Simulation summary

TiCr5Si2 (P-4m2); r2SCAN; V/N 12 Å³ per atom
Mn2SrF6 (No. 12); r2SCAN (remark: not the ground state); calculated energy band gap 2.6 eV